With r²SCAN+rVV10//rev-vdW-DF2, we obtain for the reaction Co(CH2CHCH2)(CO)3* + H* → Co(CO)3* + CH3CHCH2* on Co(0001) (remark: this method puts whole depositions too far uphill; a ligand is bound by another atom than usual; its magnetic state may differ from rev-vdW-DF2's) a reaction energy at infinite separation of the adsorbed species of -0.38 eV.
Calculations on AlP:Te (F-43m, N_Te = 7.6×10²⁰ cm⁻³, 3.12% of P sites) (periodically repeated neutral dopants, lattice constants fixed at the undoped r2SCAN values, no SOC) with TASK on r²SCAN geometries (remark: not checked against measurements; the Fermi level is uncertain) yield a height of the Fermi level above the conduction band bottom of 0.329 eV.
Calculations on the elementary step MoF<sub>5</sub>* → MoF<sub>4</sub>* + F* on C<sub>2</sub>H<sub>5</sub>-covered Mo(110) with 3.6 preadsorbed C<sub>2</sub>H<sub>5</sub> per nm² (A = 1.12 nm²) with harmonic transition-state theory on RPBE//rev-vdW-DF2 (remark: it may split as it lands; may be too fast, as any rise to the separated fragments isn't counted) yield a log10(k<sub>1</sub>/s⁻¹), forward step, T = 200 °C of 8.1, a log10(k<sub>1</sub>/s⁻¹), forward step, T = 300 °C of 8.9 and a log10(k<sub>1</sub>/s⁻¹), forward step, T = 400 °C of 9.5.
Calculations on silicon-doped wurtzite Al<sub>0.75</sub>Sc<sub>0.25</sub>N (6.25% of the cation sites) with 2.08% compensating cation vacancies ((0001) film, +1% biaxial strain, one Al<sub>32</sub>Sc<sub>12</sub>Si<sub>3</sub>N<sub>48</sub> SQS, lowest-barrier unconstrained switching path found, 48 f.u.) with r²SCAN+rVV10 yield a V‡ per cation site of 22.54 Å³, a c/a ratio at the saddle point of 1.524 and a computed energy gap (at the transition state) of 3.2 eV.
With RPBE//r²SCAN+rVV10, we obtain for the reaction Br(g) → Br(surface) on initially bare InP(110), after adsorbing 10.9 Br per nm² (1.47 nm² cell) (remark: r2SCAN+rVV10 missed its lab check on metals; a rebuilt layer, which a real surface needn't reach) a coverage-averaged reaction energy, 0 → this coverage of -2.11 eV.
Calculations on the Ge-Si oxidation reaction of Ge(OH)F<sub>2</sub>-SiH<sub>3</sub> (a molecular model of SiGe) with aqueous peroxyacetic acid (3 additional explicit water molecules, 1 M etchant, stepwise oxidation) with LC-ωPBE-D3(BJ)/SMD//B3LYP-D4 (remark: this method missed its lab check) yield a Gibbs free energy of association of the separated reactants into the reactant complex at 25 °C of 20.9 kJ/mol, a Gibbs energy of the first intermediate relative to the separated reactants (with the bond broken and nothing in its place, 25 °C) of 14.0 kJ/mol, a free energy of the second transition state (2 hydrogen transfers) with respect to the isolated reactants at 25 °C of 15.0 kJ/mol, a Gibbs free energy of the second intermediate (bond cleaved, nothing in its place) relative to the separated reactants at 25 °C of -0.6 kJ/mol, a Gibbs energy of the third transition state relative to the separated reactants (2 Ge-O bonds form, O-O breaks and H transfer, 25 °C) of 67.8 kJ/mol and a relative Gibbs energy of the post-reaction complex (25 °C, separated reactants as zero) of -423.5 kJ/mol.
Calculations on interstitial Si in Ga7AlAs8 (F-43m) (an ordered alloy) with HSE06 (remark: the guest may have taken a host atom's site) yield a Si–As nearest-neighbour bond length for charge +4 of 2.37 angstrom.
Calculations on BH<sub>3</sub>* → BH<sub>2</sub>* + H* on Ir(111) with 2.5 Me-amd per nm² (1.61 nm² cell, Me-amd: N,N'-dimethylacetamidinate) with harmonic transition-state theory on rev-vdW-DF2 (remark: this method missed its lab check on clean surfaces' barriers; any barrier to entering the layer is left out; no saddle was found on the path; further bonds break past the saddle) yield a log10 γ (reaction probability per gas-phase collision with the surface, no blocking by the layer, 300 °C) of 0.0.
Calculations on Cl on O's site in amorphous In-Ga-Zn oxide (In:Ga:Zn = 1:2:1) (mean over sites) with DD-PBE0 + transition-state theory with r²SCAN prefactors (remark: a learned potential made the glass; not checked against measurements; a lower hop is often missed; one hop doesn't show how mobile it is) yield a log₁₀ of the minimum-barrier Cl site-to-site hop rate (per s), charge +1, at 100 °C of -16.6, a log₁₀ of the minimum-barrier Cl site-to-site hop rate (per s), charge +1, at 250 °C of -8.2 and a log₁₀ of the minimum-barrier Cl site-to-site hop rate (per s), charge +1, at 400 °C of -3.6.
With r2SCAN, we obtain for an O atom (bonded to 1 Ga and 2 Zn; 2.90 Å from the defect) at an O vacancy holding one H (charge +1; as H on metal; the missing O was bonded to 1 Ga and 2 Zn; nearest metals Zn at 1.7 Å, Zn at 2.0 Å, Ga at 2.9 Å, Ga at 3.0 Å and Ga at 3.4 Å) in amorphous Ga-Zn oxide (Ga:Zn = 1:1) (remark: such values missed their lab check; a learned potential made the glass) an oxygen-17 quadrupolar coupling C_Q of 4.86 MHz and an EFG asymmetry parameter η of 0.14.
Calculations on gaseous Cr(C2H4)(CO)4⁺ (cation of: tetracarbonyl(ethylene)chromium) with ωB97M-V//ωB97X-D3(BJ) (remark: a ground state's spin is unsure) yield a lowest-energy spin multiplicity of 4.
Calculations on a loss peak (mostly the O-H stretch of OH bonded to Si) in the infrared difference spectrum (after less before, reacting groups only, field normal to the surface, 20 cm-1 line width) of the step O-H* + MoO2Cl2 → O-MoO2Cl* + HCl on (111) face of silicon with one OH grafted onto each outermost silicon atom (simulation cell of 1.2 nm²) with r²SCAN+rVV10 (remark: not checked against measurements; an idealized termination; the product may have lower forms) yield an I<sub>IR</sub> lost per cell (one line of equal height) of 76 km/mol.
With transition-state theory on HSE06-D3(BJ)//r²SCAN+rVV10, we obtain for the reaction F* + H* → HF(g) (recombinative desorption) at the two atoms of one dimer (C-F and C-H) on otherwise H-covered diamond(001)-2×1 (1.01 nm² cell) (remark: r2SCAN+rVV10 missed its lab check on barriers) a log10 of the rate constant in s⁻¹ at 700 °C of -2.8, a log10 of the rate constant in s⁻¹ at 900 °C of 0.3 and a log10 of the rate constant in s⁻¹ at 1100 °C of 2.5.
With transition-state theory on r²SCAN+rVV10, we obtain for the etch step (*GeCl)(*Si)2SiCl + HCl(g) → (*GeCl)(*Si)SiCl2 + *SiH (HCl breaking the Si-Si back bond) on dimerized Si<sub>0.5</sub>Ge<sub>0.5</sub>(100)-(2×1) with all dimer atoms singly capped by chlorine (central Si, starting bonds to Cl/Si/Si/Ge = 2.05/2.34/2.36/2.47 Å, dissociation of the 2.36 Å bond, 1.22 nm² per cell) (remark: this method missed its lab check on barriers; one random arrangement of the alloy) a log10 of the rate of passage through the TS in s⁻¹ per free site from the gas-phase reactant at 1 Torr and 25 °C of -21.4, a log10 of the rate of passage through the TS in s⁻¹ per free site from the gas-phase reactant at 1 Torr and 250 °C of -11.0, a log10 of the rate of passage through the TS in s⁻¹ per free site from the gas-phase reactant at 1 Torr and 600 °C of -5.3, a base-10 logarithm of the first-order rate constant in s⁻¹ for reaction of the adsorbed reactant at 25 °C of -15.3 and a base-10 logarithm of the first-order rate constant in s⁻¹ for reaction of the adsorbed reactant at 250 °C of -4.0.
With HISS, we obtain for extra O atom at an interstitial site near the amorphous Hf<sub>0.5</sub>Zr<sub>0.5</sub>O<sub>2</sub>/amorphous SiO<sub>2</sub> interface (within amorphous Hf<sub>0.5</sub>Zr<sub>0.5</sub>O<sub>2</sub>, 5.8 Å off interface 2, attached to 2 O in charge state q = +2, to 1 Hf and 2 Zr in charge state q = -2) (remark: one site in one model; a metastable level in HSE06; the defect moves or rebonds away from this site; not converged with the cell's size; its depth differs with its charge; the same calculation in HSE06 missed its lab check) a trap energy E<sub>T</sub> − E<sub>V</sub> for the -1/-2 transition, with respect to the a-Hf<sub>0.5</sub>Zr<sub>0.5</sub>O<sub>2</sub> valence band of 1.68 eV.
Calculations on the (C<sub>As</sub> + H<sub>i</sub>) complex in cubic boron arsenide (charge -1, C3v symmetry, local vibrational mode: the 6th highest of 7 found about its light atoms, in a phonon gap) with r2SCAN (remark: its lab check passed, but had no case like this; further local modes may be missing) yield a harmonic frequency of 414 cm^-1 and a vibrational frequency in the harmonic approximation with the defect's C labelled as ¹³C rather than ¹²C of 402 cm^-1.
Calculations on the gas-phase reaction AlMeCl2(NH3) → AlMeCl2 + NH3 with a collision-limit estimate on ωB97M(2)//PBE0-D3(BJ) (remark: not checked against measurements) yield a log10 k<sub>∞</sub> (s⁻¹), upper bound, 200 °C of 3.1, a log10 k<sub>∞</sub> (s⁻¹), upper bound, 300 °C of 5.6 and a log10 k<sub>∞</sub> (s⁻¹), upper bound, 400 °C of 7.4.
With harmonic transition-state theory on rev-vdW-DF2, we obtain for the elementary step H<sub>2</sub>O* → OH* + H* on C<sub>2</sub>H<sub>5</sub>-covered Ru(0001) with 5.9 preadsorbed C<sub>2</sub>H<sub>5</sub> per nm² (A = 1.02 nm²) (remark: this method missed its lab check on clean surfaces' barriers) a log10(k<sub>1</sub>/s⁻¹), forward step, T = 200 °C of 5.7, a log10(k<sub>1</sub>/s⁻¹), forward step, T = 300 °C of 6.5, a log10(k<sub>1</sub>/s⁻¹), forward step, T = 400 °C of 7.2, a log10(k<sub>rev</sub>/s⁻¹) at 300 °C, per site at unit coverages of 4.7 and a log10 γ (reaction probability per gas-phase collision with the surface, no blocking by the layer, 300 °C) of -5.8.
With ωB97M-V/SMD//B3LYP-D4, we obtain for the first transition state in the aqueous cleavage of the Al-N bond of Al(NH2)2(NH3)-NHAl(NH2)2(NH3) (a cluster model of AlN) by H2O2 (keeping its O-O bond) (3 further explicit waters, etchant at 1 mol/L, a path on which the metal first binds the new group; at this point: Al-O forms) an Al-N WBO (bond to leaving group) of 0.45, a net atomic charge of the aluminum centre from intrinsic atomic orbitals of 1.39 e, a q<sub>IAO</sub>(leaving N) of -1.00 e and a forming-bond Al–O Wiberg index of 0.10.
With PBEsol on r²SCAN+rVV10 geometries, we obtain for a short-circuited TiN(111)/Hf<sub>0.5</sub>Zr<sub>0.5</sub>O<sub>2</sub>(001)/TiN(111) capacitor with a polar Pca2_1 film and N-terminated electrodes (film: 8 cation layers of ordered alloy, electrodes: rock-salt TiN strained to film, model: abrupt and single-domain, P reference: cubic fluorite, top interface: 1/2 H added per outermost cation, P direction: toward top) (remark: not checked against measurements; an electrode reconstructed; an electrode reconstructed in the reference capacitor; includes any change in the interface's reconstruction) a hydrogenation energy of the interface relative to the stoichiometric one, referenced to H<sub>2</sub> at 0 K, uncorrected of -0.72 eV per H added.
With HSE06 on r²SCAN+rVV10 geometries, we obtain for an unsupported 3-cation-layer (010) slab cleaved from ferroelectric o-Hf<sub>0.5</sub>Zr<sub>0.5</sub>O<sub>2</sub> (Pca21) (adsorbate-free, polar along c, Hf and Zr ordered in alternate layers) (remark: not checked against measurements; it may have no barrier to the lower form; only metastable; the k-mesh can miss a band edge) an electron affinity (EA) on the lower-vacuum-level side of 2.89 eV.
With r²SCAN on HSE06 geometries, we obtain for the (B<sub>Ga</sub> + Mn<sub>Ga</sub>) complex in GaN (gallium nitride) (charge -1, spin 5/2, about C1 symmetry, nucleus: Mn with 4 N at 2.07 to 2.12 Å, part of the defect and with the most spin) (remark: not checked against measurements) a manganese-55 quadrupolar coupling constant of 12.1 MHz.
With CCSD(T)//ωB97X-D3(BJ), we obtain for the gas-phase ion-pair formation e⁻ + GeMe3(NMe2) → GeMe3⁻ + NMe2⁺ (rearranged) + e⁻ (remark: not checked against measurements) a reaction threshold energy from thermochemistry at 0 K of 7.84 eV.
With r²SCAN+rVV10, we obtain for the reaction C5H5* → C5H4* + H* (ligand's decomposition on a metal; following CpH → C5H5* + H) on clean Pt(111) (surface supercell of 1.07 nm²) (remark: its electronic state is in doubt) a Bader atomic charge Q(H) of the reacting atom in the transition-state structure of 0.09 e.
Calculations on an O atom (bonded to 4 In; 3.77 Å from the defect) at an O vacancy (charge +2; the missing O was bonded to 3 In and 1 Ga; nearest metals In at 2.1 Å, Ga at 2.2 Å, In at 2.3 Å, In at 2.6 Å and Ga at 3.4 Å) in amorphous ternary oxide containing indium and gallium in a mole ratio of 1 to 1 with LAK on r²SCAN geometries (remark: such values missed their lab check; a learned potential made the glass) yield an oxygen-17 quadrupolar coupling C_Q of 1.76 MHz.
With harmonic transition-state theory on rev-vdW-DF2, we obtain for the dissociation of adsorbed RhCl(PF3)2 into adsorbed Rh(PF3)2 and Cl on B-precovered Rh(211) (11.2 B atoms per nm²) (1.78 nm² cell) (remark: this method missed its lab check on clean surfaces' barriers; the surface itself rearranges; only an estimate, as no saddle converged; may be too fast, as any rise to the separated fragments isn't counted) a log10 γ at 300 °C, γ = reaction probability per gas-surface collision of 0.0.
With r²SCAN+rVV10, we obtain for a free-standing (010) film of 6 cation layers cut from polar orthorhombic (Pca21) Hf0.5Zr0.5O2 (polar axis c, Hf and Zr in alternate planes, 2×1 cell, bare, doped with 2 Y for Hf and 1 O vacancy per 53 Å² cell, dopants in the outermost cation layer) (remark: not checked against measurements) a mean doping-induced bond-vector change in cation layer 1 from the dopant-side face of 0.67 angstrom, a mean doping-induced bond-vector change in cation layer 2 from the dopant-side face of 0.29 angstrom, a mean doping-induced bond-vector change in cation layer 3 from the dopant-side face of 0.11 angstrom, a mean doping-induced bond-vector change in cation layer 4 from the dopant-side face of 0.02 angstrom, a mean doping-induced bond-vector change in cation layer 5 from the dopant-side face of 0.01 angstrom and a mean doping-induced bond-vector change in cation layer 6 from the dopant-side face of 0.00 angstrom.
Calculations on Ni<sub>i</sub> in cubic dysprosium oxide with r2SCAN (remark: a lower state may be missing; 4f moments left out) yield a number of unpaired electrons per defect of charge +4 of 0.0, a number of unpaired electrons per defect of charge +3 of 1, a number of unpaired electrons per defect of charge +2 of 2, a number of unpaired electrons per defect of charge +1 of 1, a number of unpaired electrons per defect of charge 0 of 0.0 and an on-site magnetic moment of Ni in the +3 charge state, integrated over the PAW sphere of 0.83 Bohr magnetons.
With LDA, we obtain for a bilayer of GaSe-type Ga2SSe (S-Ga-Ga-Se from the bottom) on SnS2 midway between AbC AbbA and AbC BccB stacking (stacking listed bottom to top, anions in uppercase, layers strained to a common in-plane lattice constant) (remark: not checked against measurements) an energy relative to AbC AbbA stacking of 18.68 meV per unit cell, an interlayer separation measured between the facing planes of atoms of 3.044 angstrom and a potential step ΔV (upper minus lower vacuum) of 274.5 mV.
With HSE06 on r²SCAN geometries, we obtain for a Ga atom (bonded to 5 O; to 4 O without the defect; 3.79 Å from the defect) at an O vacancy with two H 3.9 and 4.1 Å away (charge 0; as two H on metals; the missing O was bonded to 3 Ga; the metals nearest to the vacant site are Ga at 2.1 Å, Ga at 2.1 Å, Ga at 2.8 Å, Ga at 2.9 Å and Ga at 2.9 Å) in amorphous ternary oxide containing indium and gallium in a mole ratio of 1 to 5 (remark: such values missed their lab check; a learned potential made the glass; includes a lasting rearrangement of the glass) a ⁷¹Ga quadrupolar coupling constant C_Q of 16.7 MHz.
Calculations on the 16 O atoms (those within 4 Å of the defect) at an O vacancy holding one H (charge -1; as H on metal; the missing O was bonded to 1 In, 1 Ga and 2 Zn; nearest metals Ga at 1.7 Å, Zn at 1.9 Å, Zn at 1.9 Å, In at 2.6 Å and Ga at 3.2 Å) in a-InGaZnO (In:Ga:Zn = 4:2:3) with r2SCAN (remark: not checked against measurements; a learned potential made the glass; metals trap two of the electrons, and in HSE06 such forms are almost never as stable as charge +1; without the cell's charged background, about 0.2 eV higher per unit of positive charge) yield an average initial-state O 1s core-level binding energy shift relative to the same atoms in the defect-free structure of -0.09 eV.
With r²SCAN+rVV10, we obtain for Gd-substituted polar orthorhombic HfO<sub>2</sub> with Gd on 12.5% of cation sites and 3.12% of the O sites vacant to compensate it ((111) film, 0% biaxial strain, one Hf<sub>28</sub>Gd<sub>4</sub>O<sub>62</sub> SQS, lowest-barrier unconstrained switching path found, 32 f.u.) (remark: not checked against measurements) a polarization switching barrier of 41.0 meV per formula unit.